crystal; case; theory; remark; result
clean (100)-oriented TiN surface; "reaction [C4H9O3P]H* + MoOCl4 → [C4H9O3P]MoOCl3* + HCl at a full inhibitor layer of butylphosphonic acid (bound by BuPO3H2 → PC4H10O3* + ½ H2; 5.6 per nm²), 1.78 nm² cell"; rev-vdW-DF2//r2SCAN+rVV10; "not checked against measurements; from a constrained structure, not a true saddle; its electronic state is in doubt"; ETS − E(separated reactants) 5.29 eV
amorphous SiCN:H with a hydrogen content of 39 at.% (simulation cell Si₃₆N₂₂C₂₈H₅₄); reaction Si-N + HCl → Si-Cl + H-N of one molecule with one Si-N bond, at one 1.77 Å bond picked as typical, with the attacked Si bonded to 1 N and 3 C, and the leaving N to 3 Si at angles of 113° and 119° to the bond; r2SCAN+rVV10; "barely checked against measurements; the glass is a bond-switching model; probably about 0.2 eV too low, to judge by coupled cluster on molecules; the highest of 2 saddles"; "ETS (vs. free gas + empty glass) 1.11 eV; barrier to reaction from the molecule's energetically most favourable state beside the bond 1.51 eV"